revTPSS run on BiSb2As5Te6 (Pm) (remark: doubtful: it includes the strain energy of another functional's geometry) finished: ΔH_mix relative to Bi3As5Te6 (Pm) and Sb3As5Te6 (Pm) = 5.300 meV per atom